Calculated properties

1. ordered PbS0.75Se0.25 in Fmm2, S_{Pb}^{0} (next to 5 S and 1 Se), 32-atom cell, μ_i = μ_i(pure element): N12 (remark: doubtful: it includes the strain energy of another functional's geometry) formation energy 2.91 eV
2. TiMo3N4 in P63/mmc, C_{N} (next to 6 Mo), C doping level: 12.5%: HSE density of states within about 0.4 eV of the Fermi energy 0.343 states/eV per atom
3. antiperovskite Sc3InN: vdW-DF3-opt2 theoretical bandgap energy 0.00 eV
4. GdCuO2 in R-3m, (11-20) slab, 3.6-Å-thick slab: HSE theoretical bandgap energy 3.53 eV
5. HfGeO4 in I41/a, Pt substituting for Hf, 1 in 4: HSE theoretical largest gap near E_F 3.557 eV, theoretical HOMO-LUMO gap 3.557 eV
6. TiNb2Mo in Fm-3m, (110) slab, 6.8-Å-thick slab: DFT-LDA (remark: doubtful: it includes the strain energy of another functional's geometry) surface energy 2.49 J m⁻²
7. In2TeSe in P-3m1, sheet, 1 layer: r2SCAN+D3(BJ) theoretical bandgap energy 1.58 eV
8. La6TiNbBi10 in P-31m: r²SCAN cell volume per atom 30.0 Å3/atom
9. Hf6CN5 in P2/m: DFT-LDA density of states within about 0.4 eV of the Fermi energy 0.260 states/eV per atom
10. Rh2PtIn in I4/mmm, V_{In}^{0}, 32-atom cell, μ_i = μ_i(pure element): PET-MAD-S 1.6 (machine-learned potential) formation energy 3.08 eV
11. Ta2NbC3 in Cmcm: MACE-MPA-0 (machine-learned potential) lowest optical phonon frequency at Γ (imaginary shown as negative) 112.8 cm-1
12. ordered HfSSe0.5Te0.5 in Pm: PET-OMat-S+D3(BJ) (machine-learned potential) E_f -1.38 eV/atom